Crystal	Space group	Functional	Bulk modulus B0 [GPa]	observed
orthorhombic Zr3Co3ZnHg2	Amm2	DFT-PBEsol	146	-
orthorhombic Zr3MoZn2	Cmmm	DFT-PBEsol	127	-
rhombohedral Zn2Ta3NbN8	R-3m	DFT-PBEsol	220	-
cubic PdTl2Cl6	Fm-3m	MACE-MPA-0 (machine-learned potential)	15	-
rocksalt InSe	Fm-3m	DFT-PBEsol	60	bulk modulus 51.2 GPa (rock-salt, high-pressure phase, extrapolated to zero pressure, powder XRD)
Na4InBr5	I4/m	SevenNet-l3i5 (machine-learned potential)	17	-
orthorhombic Pt10ZnHgAl4	Immm	PET-OMAD-S (machine-learned potential)	208	-
CsVSe2	C2/c	SevenNet-l3i5 (machine-learned potential)	11	-
Si2Ge	P43212	PET-OMAD-S (machine-learned potential)	67	-
rhombohedral RbLaTl2Br6	R3	SevenNet-l3i5 (machine-learned potential)	13	-
orthorhombic TaMn3Cr2	Cmmm	PET-OMat-S (machine-learned potential)	178	-
monoclinic Ti2TaSiGe5	C2	DFT-PBEsol	146	-